HgGa₄Sb₄Te (112̄0) surface (space group R3m, #160), slab thickness = 6.5 Å | SevenNet-l3i5 (machine-learned potential) | surface energy: 0.29 J/m2
InAl₃P₃As (space group R3m, #160), neutral V_In, 32-atom supercell | PBEsol (remark: doubtful: the moment doesn't fit the electron count, so bands are partly filled on this k-mesh) | calculated widest gap near the Fermi level: 0.848 eV | calculated gap between filled and empty levels: 0.000 eV